At the DFT (r2SCAN) level, Hf4C3N (space group I4/mmm) shows a calculated bandgap energy of 0.00 eV.

According to r²SCAN+rVV10, the (42-1) surface of Sc3ZrO (space group Cm) has a specific surface energy of 1.65 J/m2.

At the DFT (r2SCAN) level, the Y-Ga compound Y5Ga3 (space group P63/mcm) shows a mass density of 5.11 g/cm^3, an E_compound − E_competing phases of 29 meV/atom, an atomisation energy per atom of 4.24 eV per atom and an electronic density of states at the Fermi level N(EF) of 0.90 per eV per atom.

At the DFT (r2SCAN) level, the (101) surface of ZrCoSi (space group Pnma) shows a work function φ of 3.44 eV.

According to DFT (r2SCAN), the (40-1) facet of Ti-V-W compound TiV4W (space group C2/m) has a specific surface energy of 2.60 J/m2.

According to DD-r²SCANH with spin-orbit coupling, cubic double perovskite NbYBa2O6 has a DD-r2SCANH minimum direct gap minus fundamental gap of 0.00 eV.

At the r²SCAN+rVV10 level, Cu3Se2S (space group Imm2) shows a formation enthalpy of -0.21 eV per atom.

At the HSE06 with spin-orbit coupling where it matters, at 300 K level, strontium magnesium arsenide (SrMg2As2) (space group P-3m1) shows a valence-band DOS effective mass md* from HSE06 of 0.81 mₑ.